Simulation summary

crystal & system & theory & remark & upward displacement of the departing fragment at t = 328.64 fs [Å] & upward displacement of the departing fragment at t = 367.64 fs [Å] \\
\hline
reconstructed m-HfO2(001) (initially bare) with 8.5 per nm² of O→2 F substitutions & recoil ejection of HfF5 from the surface, kick along the outward normal to the group HfF5 as a whole with ligands that it shared with its neighbours, which has 1 Hf-O, 1 Hf-F and 5 F-Hf bonds to the surface and whose Hf lies 1.57 Å below the highest atom, 1.06 nm² cell at 0 K, one trajectory after a recoil of 9.425 eV, the departing fragment being the kicked atoms with any ligands that hung on them, less any that have broken away & r2SCAN molecular dynamics & may be off, as the trajectory didn't conserve energy well & 3.50 & 4.02 \\